Simulation summary

crystal  space group  case  experiment  theory  remark  result
BaMg2AgZn  I4mm  (100) surface, 6.8 Å film  -  DFT-r2SCAN  doubtful  N(E) within ~0.2 eV of EF 0.738 states/eV per atom
tetragonal AlCo₂Zr₂  P4/mbm  -  -  DFT-r2SCAN  -  formation energy -0.34 eV/atom
PtB  -  thin (100)-oriented layer, thickness of about 8 Å, with substitution of the outermost Pt by Pd  -  HSE12  -  N(E) within ~0.2 eV of EF 0.313 states/eV per atom
BaTa2O6  P-31m  -  BaTa2O6 (orthorhombic): band gap 4.1 eV  r²SCANh  -  theoretical largest gap near EF 5.709 eV; theoretical energy of the lowest unoccupied state relative to the highest occupied state 5.709 eV